First-principles data

## In2GaAl2Sb5 (space group Cm), point defect Pb(Al) (site 1 of 2), 1 in every 6 substituted
r2SCAN results
remark: doubtful: it includes the strain energy of another functional's geometry
ΔE_sub: 0.91 eV

## hafnium oxide (HfO2), (100) surface slab, approx. thickness 7 Å, S instead of the outermost O
revPBE results
work function Φ: 4.09 eV

## InGa3As4 (space group P3m1)
PBEsol results
ρ_calc: 5.379 g cm⁻³
mean NN distance: 2.476 angstrom
unit-cell parameter a: 4.066 angstrom
lattice constant c: 13.45 angstrom
average distance from In to its 4 nearest neighbors: 2.583 angstrom
average distance from Ga to its 4 nearest neighbors: 2.475 angstrom

## Si5C2Ge2Sn (space group R3m), point defect B(C) (site 1 of 2), B doping level: 25%
SCAN results
density of states within about 0.4 eV of the Fermi energy: 0.189 states/eV per atom